DFT results

CaRhF6 (space group R-3) by SevenNet-l3i5 (machine-learned potential) → formation energy per atom -2.47 eV per atom